Calculated properties

Task: estimate the r²SCAN+rVV10 result for Bi5Ca2Rh3 (Cmc21, orthorhombic).
Answer: magnetization M 0.00 μB/atom

Task: estimate the r²SCAN+DMFT at 600 K with a fixed double counting result for B2CoMn (Pmc21, orthorhombic).
Answer: resistivity change with the assumed scattering rate scaled by 0.1 36 % and paramagnetic-state electron thermal conductivity at 600 K from dynamical mean-field theory 11.5 W m-1 K-1

Task: estimate the PBE0 result for Al6Ca2O11 (Pnnm, orthorhombic).
Answer: theoretical minimum vertical gap between the valence and conduction bands 6.76 eV, ρ_calc 3.21 g/cm³ and energy relative to the most stable decomposition products 19 meV atom⁻¹

Task: estimate the r2SCAN meta-GGA result for AlMnS7Sm3 (P63, hexagonal).
Answer: ρ_calc 4.86 g/cm³ and energy relative to the most stable decomposition products -4 meV atom⁻¹

Q: What does r2SCAN meta-GGA give for Na2PdSe2 (Cmc21)?
A: The mean atomic volume is 22.5 A^3/atom.

Task: estimate the r2SCAN meta-GGA result for InMg16Sr2 (Cm, monoclinic).
Answer: mean atomic volume 25.4 A^3/atom

Q: What does r2SCAN meta-GGA give for FeMoTa4 (P4/mmm, tetragonal)?
A: The magnetization M is 0.00 μB/atom.

Q: What does r2SCAN meta-GGA give for ZrAl3-type InPd3?
A: The enthalpy of formation is -0.50 eV atom⁻¹.

Q: What does r²SCAN+rVV10 give for ordered Ga0.25Al1.75O3 (R-3, rhombohedral)?
A: The shear elastic modulus is 157 GPa and the Young's modulus is 391 GPa.

Q: What does DFT (PBEsol) give for OSb3Zr5 (P63/mcm, hexagonal)?
A: The magnetization M is 0.00 μB/atom.

Q: What does r2SCAN meta-GGA give for a LaO4Y(20-1) slab (P21/m, monoclinic)?
A: The surface formation energy is 0.66 J m-2.

Task: estimate the r2SCAN meta-GGA result for N3Zr4 (C2/m, monoclinic).
Answer: width of the hyperbolic energy window 0.00 eV, chroma C* 2, lightness L* 82, a* (CIE 1976 L*a*b*) -1, CIELAB yellow-blue coordinate b* 1 and lowest of the three principal plasma energies 3.35 eV

Task: estimate the r²SCANh result for CdCu2S3SeSi (Cm, monoclinic) (remark: without LO-TO splitting).
Answer: top zone-centre optical mode 506 1/cm

Task: estimate the r2SCAN meta-GGA result for LuO3Rh perovskite.
Answer: ρ_calc 9.79 g/cm³, energy relative to the most stable decomposition products -32 meV atom⁻¹ and cohesive energy of the solid 6.07 eV atom⁻¹

Task: estimate the r²SCAN+rVV10 result for O5Ti4 (I4/m, tetragonal).
Answer: magnetization M 0.00 μB/atom

Task: estimate the r²SCANh result for ordered Mg0.25Cd0.75Te (Amm2, orthorhombic).
Answer: theoretical Eg 2.01 eV

Task: estimate the r²SCAN+rVV10 result for Ca3O6W (R-3, rhombohedral).
Answer: bulk elastic modulus 122 GPa

Q: What does r2SCAN meta-GGA give for VMoAs2 (Pmc21)?
A: The bulk elastic modulus is 131 GPa.

Task: estimate the r²SCAN+rVV10 result for an As2CaSn2(0001) slab (R-3m, rhombohedral).
Answer: valence band maximum below the vacuum level 3.77 eV

Task: estimate the r²SCAN with independent particles and HSE06's gap, at long wavelengths result for PbTi2O6 (C2/m).
Answer: independent-particle birefringence Δn in the long-wavelength limit 0.126 and zero-frequency IPA refractive index n(0) 2.36

Task: estimate the r2SCAN meta-GGA result for the (10-1) surface of Ba2SiSe4 (P21/m).
Answer: surface formation energy 0.25 J m-2

Task: estimate the r²SCAN+rVV10 result for NaPSn (P63mc, hexagonal).
Answer: lattice contribution to the thermal conductivity along a at 300 K (Boltzmann transport, r2SCAN functional) 5.16 W m-1 K-1, BTE-calculated b-direction phonon thermal conductivity κph at 300 K in r2SCAN 5.16 W m-1 K-1, phonon thermal conductivity along the c axis at 300 K from r2SCAN Boltzmann transport calculations 1.67 W m-1 K-1, mean free path above which phonons carry half of the heat at 300 K (Boltzmann transport, r²SCAN) 24.3 nm, average LTC at 300 K excluding isotope scattering, from r2SCAN Boltzmann transport calculations 4.16 W m-1 K-1 and fractional four-phonon contribution to the inverse lifetime of heat-carrying phonons at 300 K from Boltzmann transport theory at the r2SCAN level 14.8 %

Task: estimate the r2SCAN meta-GGA result for Sc2Si (Pnma, orthorhombic).
Answer: width of the hyperbolic energy window 0.00 eV, chroma C* 4, lightness L* 77, a* (CIE 1976 L*a*b*) -3, CIELAB yellow-blue coordinate b* 3 and lowest of the three principal plasma energies 1.04 eV

Task: estimate the r²SCANh result for HgSc2O4 (Fd-3m).
Answer: enthalpy of formation -2.85 eV atom⁻¹